First-principles data

formula  space group  functional  result
PtSi3P2  P1, no. 1  r²SCAN  κ_lat along the a axis at 300 K from the phonon Boltzmann equation in r2SCAN 27.34 W m-1 K-1; phonon thermal conductivity along b at 300 K from r²SCAN Boltzmann transport calculations 29.86 W m-1 K-1; κ_L along c at 300 K (r2SCAN-BTE) 27.61 W m-1 K-1; phonon MFP at 50% of cumulative κ_L at 300 K from the Boltzmann transport equation with r2SCAN 399.8 nm; Tr(κ_L)/3 of the isotopically pure material at 300 K (BTE, r2SCAN functional) 28.58 W m-1 K-1; proportion of heat-carrying phonon scattering due to four-phonon interactions in an r2SCAN BTE calculation at 300 K 2.2 %
Zr4TaN4  I4/m  r2SCAN+rVV10  net spin moment 0.00 Bohr magnetons per atom